DFT results

Compound & Symmetry & Case & Functional & Remark & Result \\
\hline
monoclinic hafnium(IV) oxide & No. 14 & interstitial Au atom, N↑ − N↓ equivalent to 0 μB at q = +3 and 1 μB at q = +2 & r²SCAN & one charge is never the lowest (negative U); such values missed their lab check & reorganization energy in charge state +3, from the optimized geometry of charge state +2 1.15 eV; Huang–Rhys factor on the q = +3 potential energy surface, starting from the q = +2 structure 23; effective harmonic phonon energy of the q = +3 potential energy curve in the +3/+2 configuration coordinate diagram 43 meV; reorganization energy in charge state +2, from the optimized geometry of charge state +3 1.29 eV; Huang–Rhys factor on the q = +2 potential energy surface, starting from the q = +3 structure 29; effective harmonic phonon energy of the q = +2 potential energy curve in the +3/+2 configuration coordinate diagram 40 meV \\
quartz (silicon(IV) oxide) & No. 154 & pair made of a Hf atom occupying a Si lattice site and an O-site vacancy, total magnetic moment 0 μB for q = +2 and 1 μB for q = +1, metastable configuration at q = +1 & DD-r2SCAN & it has rearranged away from the named sites; one charge is never the lowest (negative U); an unsure charge correction; such values missed their lab check & reorganization energy in charge state +2, from the optimized geometry of charge state +1 1.49 eV; reorganization energy in charge state +1, from the optimized geometry of charge state +2 2.40 eV \\
diamond cubic elemental silicon & - & pair made of substitutional Ag and an interstitial H atom, N↑ − N↓ equivalent to 1 μB at q = -1 and 0 μB at q = -2 & DD-r2SCAN & this level is far from its measurements; such values missed their lab check & reorganization energy in charge state -1, from the optimized geometry of charge state -2 0.11 eV; Huang–Rhys factor on the q = -1 potential energy surface, starting from the q = -2 structure 5.7; effective harmonic phonon energy of the q = -1 potential energy curve in the -1/-2 configuration coordinate diagram 19 meV; reorganization energy in charge state -2, from the optimized geometry of charge state -1 0.11 eV; Huang–Rhys factor on the q = -2 potential energy surface, starting from the q = -1 structure 5.5; effective harmonic phonon energy of the q = -2 potential energy curve in the -1/-2 configuration coordinate diagram 19 meV \\
hexagonal gallium mononitride & - & Ca atom occupying a Ga lattice site, N↑ − N↓ equivalent to 1 μB at q = 0 and 0 μB at q = -1 & DD-r2SCAN & from an extrapolated curve; such values missed their lab check & reorganization energy in charge state 0, from the optimized geometry of charge state -1 0.57 eV; Huang–Rhys factor on the q = 0 potential energy surface, starting from the q = -1 structure 15 \\